First-principles data

Calculations on OV⁰ in 3C-SiC at (+0.5, +0.5, 0)% strain with r²SCAN with broken-symmetry determinants yield an E_S − E_T of 0.19 eV.
Calculations on the NV⁻ defect with cap-site Ge in diamond strained by (−2%, −0.5%, −0.5%) with r²SCAN energies of spin-polarised determinants yield an E_S − E_T of 0.17 eV.
With r²SCAN energies of spin-polarised determinants, we obtain for VV⁰ with Ge at a back site in 3C-SiC strained by (−2%, +2%, −2%) an E_S − E_T of 0.16 eV.